C12H9ClFNO3 (P-1); r2SCAN+rVV10; average Bader volume of C: 8.3 Å3; average Bader volume of H: 5.6 Å3; average Bader volume of O: 17.6 Å3; average Bader volume of N: 10.9 Å3; average Bader volume of Cl: 28.2 Å3; average Bader volume of F: 14.6 Å3
Ba3O7Sr4 (Immm, #71); r²SCAN; average Bader volume of Ba: 23.8 Å3; average Bader volume of Sr: 17.8 Å3; average Bader volume of O: 17.6 Å3
Mg4CdIn3 (P4/mmm); r²SCAN; average Bader volume of Mg: 8.2 Å3; average Bader volume of Cd: 35.4 Å3; average Bader volume of In: 36.8 Å3
K3NpS8Tm3 (R-3m, #166); r2SCAN+rVV10; average Bader volume of K: 21.2 Å3; average Bader volume of Tm: 14.4 Å3; average Bader volume of Np: 18.9 Å3; average Bader volume of S: 32.9 Å3
Cu6La5 (Cmmm, #65); r²SCAN; average Bader volume of La: 26.3 Å3; average Bader volume of Cu: 21.9 Å3
hafnium mononitride (HfN) (P63/mmc, #194); r²SCAN; average Bader volume of Hf: 11.7 Å3; average Bader volume of N: 11.5 Å3
ordered Hf1.5Zr0.5Ru (P4/mmm, #123); r²SCAN; average Bader volume of Hf: 16.0 Å3; average Bader volume of Zr: 20.3 Å3; average Bader volume of Ru: 21.8 Å3
AlPd2Sr2 (C2/c, #15); r²SCAN; average Bader volume of Sr: 20.4 Å3; average Bader volume of Pd: 31.1 Å3; average Bader volume of Al: 19.2 Å3
CsN2Pa (R-3m, #166); r²SCAN; average Bader volume of Cs: 30.4 Å3; average Bader volume of Pa: 17.7 Å3; average Bader volume of N: 16.2 Å3
Ag4Au2Sn3 (C2/m, #12); r²SCAN; average Bader volume of Ag: 19.1 Å3; average Bader volume of Au: 23.9 Å3; average Bader volume of Sn: 21.3 Å3
GaHf2Zn3 (Pmm2, #25); r²SCAN; average Bader volume of Hf: 15.5 Å3; average Bader volume of Zn: 16.6 Å3; average Bader volume of Ga: 18.4 Å3
Cl6CsSrU (P-31c, #163); r2SCAN+U; average Bader volume of Cs: 40.6 Å3; average Bader volume of Sr: 19.2 Å3; average Bader volume of U: 22.0 Å3; average Bader volume of Cl: 37.7 Å3
BaPb(CO3)2 (C2/c); r²SCAN; average Bader volume of Ba: 24.5 Å3; average Bader volume of Pb: 21.9 Å3; average Bader volume of C: 3.4 Å3; average Bader volume of O: 15.8 Å3
Au7Mg2Pd2 (Immm, #71); r²SCAN; average Bader volume of Mg: 5.5 Å3; average Bader volume of Pd: 17.6 Å3; average Bader volume of Au: 21.2 Å3
RhPdGe (Pnma); r²SCAN; average Bader volume of Rh: 15.6 Å3; average Bader volume of Pd: 15.9 Å3; average Bader volume of Ge: 12.3 Å3
Eu3Mg5Si5 (Pnma, #62); r²SCAN; average Bader volume of Eu: 21.6 Å3; average Bader volume of Mg: 7.1 Å3; average Bader volume of Si: 37.3 Å3
MgO12Ru2Sr6 (C2/m, #12); r²SCAN; average Bader volume of Sr: 16.5 Å3; average Bader volume of Mg: 4.3 Å3; average Bader volume of Ru: 9.4 Å3; average Bader volume of O: 13.9 Å3
AcAgSSe (R-3m, #166); r2SCAN+rVV10; average Bader volume of Ag: 22.8 Å3; average Bader volume of Ac: 24.6 Å3; average Bader volume of Se: 30.5 Å3; average Bader volume of S: 30.2 Å3
As4Nb5 (I4/m, #87); r²SCAN; average Bader volume of Nb: 15.2 Å3; average Bader volume of As: 23.5 Å3
CoBr2·4H2O (P21/c, #14); r2SCAN+U+rVV10; average Bader volume of Co: 9.9 Å3; average Bader volume of O: 16.7 Å3; average Bader volume of H: 2.2 Å3; average Bader volume of Br: 37.2 Å3
WO2(TeO3) (Cc); r²SCAN; average Bader volume of W: 8.9 Å3; average Bader volume of Te: 16.4 Å3; average Bader volume of O: 14.7 Å3
Sc12Co5Bi (Immm); r²SCAN; average Bader volume of Sc: 14.1 Å3; average Bader volume of Co: 26.4 Å3; average Bader volume of Bi: 41.8 Å3
Mg2CoIrP2 (Ibam); r²SCAN; average Bader volume of Mg: 5.9 Å3; average Bader volume of Co: 11.8 Å3; average Bader volume of Ir: 19.8 Å3; average Bader volume of P: 23.1 Å3
Na2O2·8H2O (C2/c, #15); r2SCAN+rVV10; average Bader volume of Na: 8.3 Å3; average Bader volume of O: 17.4 Å3; average Bader volume of H: 1.8 Å3